Formula  Symmetry  System  Method  Result
ordered CsCaAs0.5Sb0.5  P4mm, tetragonal  -  M06-2X  calculated smallest direct gap 3.982 eV
ClCsO2  Cmcm, orthorhombic  +3% (100) biaxial strain  optB88-vdW  hole mass (harmonic mean over directions) 2.321 m_e
PbSnCdTe3  Imm2  -  PET-OMat-S (machine-learned potential)  volume 32.5 Å³ per atom
Ca2MnO3  Immm, orthorhombic  +3.6% uniaxial strain parallel to [010]  DFT (r2SCAN)  calculated band gap 2.53 eV